Calculated properties

O vacancy near the amorphous La2O3/amorphous SiO2 interface, a-La2O3 side, 1.8 Å from interface 1, site with 4 La nearest neighbors by hybrid DFT (HSE06) (remark: one site in one model; a metastable level; the glass itself may hold the carrier; a nearby site is lower; a lower state of another sort isn't counted; this method missed its lab check; includes rebonding) -> vertical level above valence band of amorphous La2O3 (charge +1 to 0) 4.89 eV, relaxation energy after the vertical transition (charge +1 to 0) 0.71 eV, vertical level above valence band of amorphous La2O3 (charge 0 to +1) 3.30 eV, relaxation energy after the vertical transition (charge 0 to +1) 0.88 eV, mass-weighted displacement ΔQ between the charge states (+1/0) 7.0 amu^½ Å